Calculated properties

DFT-PBEsol predicts that the neutral Zr vacancy (V_Zr) in ZrNi2Zn3 (P6/mmm) (36-atom cell, chemical potentials of the pure elements) has a defect formation enthalpy ΔH_f of 4.40 eV.
DFT-r2SCAN predicts that TiCo4Ni (F-43m) (remark: doubtful) has a V/N of 11.8 Å3/atom.